{"compound": "P-4m2 Si₃Ge with 7.5×10²⁰ Cd atoms/cm³ occupying 2.08% of the Si positions", "system": "long-range-ordered alloy, q = 0 dopant with periodic images, nearest neighbors 2 Si and 2 Ge, r2SCAN lattice of the undoped host, site point group mm2", "method": "DFT-r2SCAN", "remark": "not checked against measurements; another form is close in energy, and other methods may prefer it", "mean nearest-neighbor distance of Cd [Å]": 2.539, "shortest nearest-neighbor distance of Cd [Å]": 2.504, "longest nearest-neighbor distance of Cd [Å]": 2.574, "displacement of Cd from the lattice site [Å]": 0.07, "mean nearest-neighbor distance of the replaced atom in the undoped host [Å]": 2.379, "mean linear lattice strain if the cell were freed [%]": 0.249}
{"compound": "P-4m2 InAlP₂ with 6.8×10²⁰ Cd atoms/cm³ occupying 6.25% of the In positions", "system": "ordered alloy phase, neutral dopant superlattice, r2SCAN cell parameters of the undoped host, -42m symmetry at the dopant", "method": "DFT-r2SCAN", "remark": "not checked against measurements", "mean nearest-neighbor distance of Cd [Å]": 2.545, "displacement of Cd from the lattice site [Å]": 0.00, "mean nearest-neighbor distance of the replaced atom in the undoped host [Å]": 2.538}
{"compound": "InAlP₂ (space group P-4m2) with 12.5% of the Al atoms replaced by Cd (1.4×10²¹ cm⁻³)", "system": "ordered alloy phase, neutral dopant superlattice, r2SCAN cell parameters of the undoped host, -42m symmetry at the dopant", "method": "DFT-r2SCAN", "remark": "not checked against measurements", "mean nearest-neighbor distance of Cd [Å]": 2.538, "displacement of Cd from the lattice site [Å]": 0.00, "mean nearest-neighbor distance of the replaced atom in the undoped host [Å]": 2.389}